First-principles data

r2SCAN+rVV10 run on a-Si3N4 with an areal density of 4.3 per nm² for NH2 and 4.3 per nm² for NH, full inhibitor layer of hexafluoroacetylacetone (enol) (bound by Hhfac + NH2* → C5HO2F6* + NH3), lateral cell area 1.16 nm², 1.7 molecules per square nanometre (remark: one patch of a glass that a learned potential made; the slab has a lower form) finished: ⟨d(O–Si)⟩ for bonds to the surface = 1.70 Å, mean Bader charge summed over the atoms of a molecule's largest adsorbed fragment = -0.93 e, μ_cell(inhibited) − μ_cell(uninhibited), positive for the positive end outward = -0.51 e Å
r2SCAN+rVV10 run on amorphous SiO2 with 4.1 OH/nm², full inhibitor layer of pivalic acid (bound by tBuCOOH + OH* → C5H9O2* + H2O), lateral cell area 1.45 nm², 2.8 molecules per square nanometre (remark: one patch of a glass that a learned potential made; the slab has a lower form) finished: ⟨d(O–Si)⟩ for bonds to the surface = 1.65 Å, mean Bader charge summed over the atoms of a molecule's largest adsorbed fragment = -0.83 e, μ_cell(inhibited) − μ_cell(uninhibited), positive for the positive end outward = 0.72 e Å